Simulation summary

rev-vdW-DF2 predicts that the surface reaction HfCl3_ads → HfCl2_ads + Cl_ads on HfN(100), Hf/N termination (remark: the program warned about an electronic state) has a TS Hf···Cl distance (bond cleavage) of 3.42 Å, a magnitude of the imaginary vibrational wavenumber at the saddle point, slab kept rigid of 64 cm-1, a net atomic Bader charges summed over the adsorbate in the transition state of -0.94 e and a ZPE difference between transition state and initial state of -0.01 eV.